Crystal & Space group & Functional & Incompressibility [GPa] \\
\hline
Zn$_{7}$Se$_{2}$S$_{4}$Te & Cm & PBEsol & 69 \\
Sr2Ca2Ru4Si3Ge & I4mm & PET-OMAD-S (machine-learned potential) & 54 \\
Hf$_{4}$CN$_{3}$ & P-3m1 & PBEsol & 266 \\
Pb3SSe2 & C2/c & PET-OMat-S (machine-learned potential) & 47 \\